{"compound": "wurtzite-structure Zn0.67Mg0.33O with 2.08% cation-site occupancy by germanium and 2.08% charge-compensating metal-site vacancies", "system": "zero pressure, one Zn30Mg16GeO48 SQS", "method": "r2SCAN+rVV10", "remark": "not checked against measurements", "open-circuit longitudinal sound velocity along the c axis [km/s]": 6.48}
{"compound": "wurtzite AlN with Zn on 16.7% of the cation sites and Zr on 16.7% of the cation sites", "system": "(0001) film at +1% biaxial strain, one quasi-random Al32Zn8Zr8N48 cell", "method": "r2SCAN+rVV10", "remark": "not checked against measurements", "open-circuit longitudinal sound velocity along the c axis [km/s]": 8.28}
{"compound": "wurtzite GaN alloyed with Li and Si at 2.08% and 4.17% of the cation sites, respectively", "system": "zero pressure, one Ga45Si2LiN48 SQS", "method": "HSE06", "remark": "not checked against measurements", "open-circuit longitudinal sound velocity along the c axis [km/s]": 8.20}
{"compound": "wurtzite AlN alloyed with Zn and Zr at 4.17% and 4.17% of the cation sites, respectively", "system": "zero pressure, one Al44Zn2Zr2N48 SQS", "method": "r2SCAN+rVV10", "open-circuit longitudinal sound velocity along the c axis [km/s]": 10.38}
{"compound": "wurtzite-structure Al0.75Sc0.25N with 6.25% cation-site occupancy by zirconium and 2.08% charge-compensating metal-site vacancies", "system": "(0001) film, 0% biaxial strain, one Al32Sc12Zr3N48 SQS", "method": "r2SCAN+rVV10", "remark": "not checked against measurements", "open-circuit longitudinal sound velocity along the c axis [km/s]": 8.79}
{"compound": "AlN (wurtzite, P6_3mc)", "system": "(0001) layer biaxially strained by 0%", "method": "LDA", "remark": "not checked against measurements", "open-circuit longitudinal sound velocity along the c axis [km/s]": 10.99}
{"compound": "wurtzite GaN alloyed with Ca and Hf at 8.33% and 8.33% of the cation sites, respectively", "system": "(0001) film, 0% biaxial strain, one Ga40Ca4Hf4N48 SQS", "method": "PBEsol", "remark": "not checked against measurements", "open-circuit longitudinal sound velocity along the c axis [km/s]": 6.87}
{"compound": "wurtzite GaN with Sc on 16.7% of the cation sites", "system": "(0001) film at -3% biaxial strain, one quasi-random Ga40Sc8N48 cell", "method": "LDA", "remark": "not checked against measurements", "open-circuit longitudinal sound velocity along the c axis [km/s]": 8.07}
{"compound": "In-doped wurtzite Ga0.75Sc0.25N with In on 2.08% of cation sites", "system": "zero pressure, one Ga35Sc12InN48 SQS", "method": "HSE06", "remark": "not checked against measurements", "open-circuit longitudinal sound velocity along the c axis [km/s]": 7.36}
{"compound": "B-doped wurtzite Al0.75Sc0.25N with B on 8.33% of cation sites", "system": "(0001) film, -1% biaxial strain, one Al32Sc12B4N48 SQS", "method": "r2SCAN+rVV10", "remark": "not checked against measurements", "open-circuit longitudinal sound velocity along the c axis [km/s]": 9.55}
{"compound": "La-doped wurtzite Al0.67Sc0.33N with La on 8.33% of cation sites", "system": "(0001) film, +1% biaxial strain, one Al28Sc16La4N48 SQS", "method": "r2SCAN+rVV10", "remark": "not checked against measurements", "open-circuit longitudinal sound velocity along the c axis [km/s]": 8.08}
{"compound": "Ga-doped wurtzite AlN with Ga on 66.7% of cation sites", "system": "zero pressure, one Ga32Al16N48 SQS", "method": "LDA", "open-circuit longitudinal sound velocity along the c axis [km/s]": 8.82}
{"compound": "Ga-doped wurtzite Al0.75Sc0.25N with Ga on 16.7% of cation sites", "system": "(0001) film, -1% biaxial strain, one Al28Sc12Ga8N48 SQS", "method": "PBEsol", "remark": "not checked against measurements", "open-circuit longitudinal sound velocity along the c axis [km/s]": 8.72}
{"compound": "La-doped wurtzite AlN with La on 16.7% of cation sites", "system": "(0001) film, -1% biaxial strain, one Al40La8N48 SQS", "method": "r2SCAN+rVV10", "remark": "not checked against measurements", "open-circuit longitudinal sound velocity along the c axis [km/s]": 8.86}
{"compound": "wurtzite AlN alloyed with Zn and Si at 16.7% and 16.7% of the cation sites, respectively", "system": "(0001) film, -3% biaxial strain, one Al32Zn8Si8N48 SQS", "method": "r²SCAN", "remark": "not checked against measurements", "open-circuit longitudinal sound velocity along the c axis [km/s]": 10.89}
{"compound": "wurtzite GaN with compensating vacancies on 4.17% of the cation sites and compensating vacancies on 4.17% of the N sites", "system": "stress-free, Ga46N46 cell", "method": "HSE06", "remark": "not checked against measurements", "open-circuit longitudinal sound velocity along the c axis [km/s]": 7.58}